Calculated properties

[HISS] tetragonal SrTiO3 [I4/mcm], vacancy of Ti, net spin 0 μB at charge -2 and 1 μB at charge -3, in a metastable form at charge -2 (remark: one charge is never the lowest (negative U); one vibration describes it poorly; depends on the cell's size; may include a distortion of the host itself; such values missed their lab check): effective vibrational energy ħΩ of the charge -2 state along the -2/-3 configuration coordinate = 66 meV, effective vibrational energy ħΩ of the charge -3 state along the -2/-3 configuration coordinate = 27 meV